First-principles data

Formula	Functional	Remark	Energy of the proposed path's top above the adsorbed reactant [eV]
the reaction AlH3Br* → AlH3* + Br* on Mo(110)	rev-vdW-DF2	this method missed its lab check; a bond is so stretched that an adsorbate may be little more than its pieces; no saddle, as the path falls straight to the products; further bonds break past the saddle	0.13
breakdown of CNCO already adsorbed on ruthenium (10-15) into CN* and CO*	RPBE//rev-vdW-DF2	no saddle was found on the path	0.00